Pd9AuSn2 [P4/mmm] was studied in HISS, where its average volume per atom equals 15.8 Å^3/atom.
Within HSE06+D3, osmium tetroxide (OsO$_4$) [I$\bar{4}$2m] is found to have a calculated E$_g$ (direct) of 4.771 eV, a Voigt–Reuss–Hill shear modulus of 4.76 GPa, a VRH Young's modulus of 11.82 GPa, an elastic stiffness constant C$_{11}$ of 14.05 GPa, an elastic stiffness constant C$_{12}$ of 0.80 GPa and an elastic stiffness constant C$_{13}$ of 6.69 GPa.
Within RPA@r²SCAN, CrV [Imma] is found to have a formation energy from the elements of -0.06 eV per atom.
Within rev-vdW-DF2, SNF3 [Pnma] (at 4 GPa) (remark: doubtful: two programs disagree under rev-vdW-DF2) is found to have an average volume per atom of 12.5 Å^3/atom.
Within rev-vdW-DF2, SnSe [P63/mmc] is found to have a D(E) averaged from about 0.2 eV below to about 0.2 eV above E$_F$ of 0.183 states/eV per atom, a mean Fermi speed of 6.028 10⁵ m/s, a Voigt–Reuss–Hill shear modulus of 20.22 GPa, a VRH Young's modulus of 52.96 GPa, a structural energy difference relative to the Pnma form of 64.49 meV atom⁻¹ and a Poisson's ratio (Voigt–Reuss–Hill average) of 0.310. Experimentally, SnSe (Pnma) has a Young's modulus of 26.4 GPa (ultrasonic pulse echo) and a Poisson's ratio of 0.37 (ultrasonic pulse echo). Experimentally, SnSe (α, Pnma) has a shear modulus of 16 GPa.
Within DFT (PBEsol), Sb$_2$Sc$_4$SeSn [I$\bar{4}$2m] is found to have a m$_h$* (harmonic average over directions) of 0.949 m_e.
Within DFT-LDA, Ga$_2$IrLa [Cmcm] (remark: doubtful: it includes the strain energy of another functional's geometry) is found to have a formation energy from the elements of -0.72 eV per atom.
Within BLYP, IrRu [P$\bar{3}$m1] is found to have a D(E) averaged from about 0.2 eV below to about 0.2 eV above E$_F$ of 1.120 states/eV per atom.